formula, system, method, remark, result
polar Pca2₁ phase of HfO2 with 12.5 cat.% Gd and compensating vacancies on 3.12% of O sites, "(111) epitaxial film, biaxial strain of -2%, alloy modelled by one Hf28Gd4O62 SQS, spatially uniform switching by oxygen transit through the metal planes, via Pbcm", r2SCAN+rVV10, not checked against measurements, "ferroelectric switching energy barrier 179.8 meV per formula unit; E_reversed − E_initial (dopants fixed in place) 28.6 meV per formula unit; spontaneous polarization P_s (half the switched charge along c) 71.6 μC/cm²; spontaneous polarisation normal to the film surface, P_s,⊥ 42.6 μC/cm²"
hafnon (HfSiO4), "La substituting for Hf paired with P substituting for Si (La_Hf–P_Si), energetically preferred configuration in each charge state", DFT-HSE06, its two charges lie on unlike sites or axes; not checked against measurements, trap level E_t − E_v (0/-2) 5.96 eV; ∂(ε(0/-2) − E_VBM)/∂P 23 meV/GPa; pressure derivative of the (0/-2) level depth below the conduction-band minimum 2 meV/GPa